| crystal | space group | method | energy relative to the composition-weighted average of SnGe2C and SnSi2C in their R3m forms [meV per atom] |
|---|---|---|---|
| Sn3Si5GeC3 | Cm | HSE03 | 18.77 |